{"formula": "otherwise clean GaAs(001) with the c(4×4)α reconstruction", "case": "reaction C(CH3)3* → H* + CH2C(CH3)2(g) (β-hydride elimination; the group's β H atom goes to a surface Ga atom that is two bonds from its site) at the two atoms of one dimer (Ga-C(CH3)3 and bare As), central member of a block of dimers, supercell area 1.28 nm²", "xc": "r²SCAN+rVV10", "H-Ga distance at the transition state (a bond that the reaction forms) [Å]": 1.64, "C-H distance at the transition state (a bond that the reaction breaks) [Å]": 1.83, "Ga-C distance at the transition state (a bond that the reaction breaks, shorter of two) [Å]": 2.31, "Ga-C distance at the transition state (a bond that the reaction breaks, longer of two) [Å]": 3.04, "lower bound on the transition state's imaginary frequency [cm-1]": 581}